At the DFT-r2SCAN level, IrSiS in P21/c shows a K/G of 1.65, a longitudinal speed of sound of 5.92 km s⁻¹, a shear sound velocity of 3.42 km s⁻¹, an average sound velocity of 3.80 km s⁻¹, a T_D of 450 K and a minimum phonon thermal conductivity of 1.1 W m-1 K-1. At the DFT-r2SCAN level, Ni2ZnSn in Fm-3m (remark: metallic, and in good metals electrons carry most of the heat) shows a K/G of 3.81, a longitudinal speed of sound of 4.76 km s⁻¹, a shear sound velocity of 2.10 km s⁻¹, an average sound velocity of 2.37 km s⁻¹, a T_D of 297 K and a minimum phonon thermal conductivity of 0.88 W m-1 K-1. At the DFT-r2SCAN level, Y7Zn in P4/mmm (remark: metallic, and in good metals electrons carry most of the heat) shows a K/G of 1.54, a longitudinal speed of sound of 4.14 km s⁻¹, a shear sound velocity of 2.45 km s⁻¹, an average sound velocity of 2.71 km s⁻¹, a T_D of 258 K and a minimum phonon thermal conductivity of 0.51 W m-1 K-1. At the DFT-r2SCAN level, NiGeS in Pca21 shows a K/G of 1.46, a longitudinal speed of sound of 6.26 km s⁻¹, a shear sound velocity of 3.75 km s⁻¹, an average sound velocity of 4.15 km s⁻¹, a T_D of 503 K and a minimum phonon thermal conductivity of 1.3 W m-1 K-1.